DFT results

With PBEsol, we obtain for Na2HgF4 (space group C2/m, No. 12) a theoretical energy band gap of 2.51 eV.
With OFR2, we obtain for SrSn2Se3 (space group P-3m1) a theoretical energy band gap of 0.46 eV.
Calculations on a (110) slab of CaGaI3 (space group C2/m, No. 12) (19.4 Å film) with HSEsol yield a theoretical energy band gap of 3.70 eV.
With BLYP, we obtain for a (101) slab of Sc8InS4 (space group I4/m, No. 87) (10.3 Å film) a theoretical energy band gap of 0.00 eV.
Calculations on a slab model of the (100) surface of CaPdNiP2 (about 8 Å thick, with La for the outermost Ca) with HSE06 yield a theoretical energy band gap of 0.00 eV.
Calculations on a slab model of the (001) surface of Ba4PtP (about 10 Å thick (on the ordered crystal's own axes), with Rh for the outermost Pt) with PBEsol yield a theoretical energy band gap of 0.00 eV.
With r2SCAN, we obtain for the (110) surface of CuAuSn (space group F-43m) (8.6 Å film) a theoretical energy band gap of 0.00 eV.
With MS1, we obtain for a (111) slab of Hf2Ru6C (space group Fm-3m, No. 225) (18.3 Å film) a theoretical energy band gap of 0.00 eV.
Calculations on the (010) surface of MgAu3Zn4 (space group C2/m) (5.5 Å film) with HSE06 yield a theoretical energy band gap of 0.00 eV.
Calculations on the (001) surface of MnPt3Cu (space group Cmcm) (3.9 Å film) with HSE12s (remark: not the ground state) yield a theoretical energy band gap of 0.00 eV.
With HSE12s, we obtain for a (010) slab of NbFeGe (space group Pnma, No. 62) (7.6 Å film) a theoretical energy band gap of 0.00 eV.
Calculations on ScIn2GaN4 (space group Cm, No. 8) with HISS yield a theoretical energy band gap of 2.86 eV.
Calculations on cubic CaGeO3 perovskite with HSE06 yield a theoretical energy band gap of 2.81 eV.
Calculations on a (0001) slab of ZrTi6Ge4 (space group R-3m, No. 166) (7.0 Å film) with HSE12s yield a theoretical energy band gap of 0.00 eV.
Calculations on In2Sb4Te9 (space group Cm, No. 8) with r2SCAN+D4 yield a theoretical energy band gap of 0.22 eV.
Calculations on the (11-20) surface of ZrNb3Al2C2 (space group P3m1) (4.7 Å film) with optB88-vdW yield a theoretical energy band gap of 0.00 eV.
Calculations on a (100) slab of BaAu3Si (space group I4mm, No. 107) (4.7 Å film) with TM yield a theoretical energy band gap of 0.00 eV.
With HSE06, we obtain for La2Cu4GeP3 (space group P-4m2, No. 115) a theoretical energy band gap of 0.00 eV.
Calculations on a (010) slab of ScAlO3 (space group P21/m, No. 11) (11.3 Å film) with HSE06 yield a theoretical energy band gap of 4.96 eV.
Calculations on AuIn2 (space group I4/mcm, No. 140) with LDA yield a theoretical energy band gap of 0.00 eV. Measurements on AuIn2 (Fm-3m) find a band gap of 0 eV (a metal, no gap).
Calculations on a (101) slab of MoIr (space group P4/mmm, No. 123) (8.9 Å film) with HISS+SOC yield a theoretical energy band gap of 0.00 eV. As measured, bulk MoIr (Pmma) has a band gap of 0 eV (a metal, no gap).
With HSE06, we obtain for a (11-20) slab of Pb2SnS2Te (space group P-3m1, No. 164) (4.3 Å film) a theoretical energy band gap of 2.03 eV.
With r2SCAN, we obtain for Y3RhGa3Sn2 (space group P-62m, No. 189) a theoretical energy band gap of 0.00 eV.
Calculations on TlOCl (space group Pmmn, No. 59) with HSE06+D3 yield a theoretical energy band gap of 1.97 eV.
With r2SCAN+D3(BJ)-ATM+SOC, we obtain for a two-dimensional (2D) nanosheet of In2SeS (space group Pmn21, No. 31) (2 layers) a theoretical energy band gap of 1.65 eV.
Calculations on a (001) slab of CrRh2Te4 (space group C2/m, No. 12) (11.8 Å film) with HISS yield a theoretical energy band gap of 0.00 eV.
With r2SCAN, we obtain for a (100) slab of RhCu2In (space group I-4m2, No. 119) (5.8 Å film) a theoretical energy band gap of 0.00 eV.
Calculations on SnC6Si (space group I-4, No. 82) with HSE06 yield a theoretical energy band gap of 2.32 eV.
Calculations on the (11-20) surface of BaPdGe2 (space group R-3m) (4.3 Å film) with r2SCAN+SOC yield a theoretical energy band gap of 0.00 eV.
Calculations on the (100) surface of TiVAs (space group P4/nmm) (5.3 Å film) with HSE06 yield a theoretical energy band gap of 0.00 eV.
Calculations on a slab model of the (10-10) surface of TiV2 (about 13 Å thick, with Zn for the outermost V) with HSEsol yield a theoretical energy band gap of 0.00 eV.
With HSE06, we obtain for CaLi4P2 (space group C2/m, No. 12) a theoretical energy band gap of 1.75 eV.